Sn3Ge3Se2Te4 (Cm) (under 4.5 GPa) was studied in PBE0, where its theoretical energy band gap equals 0.62 eV.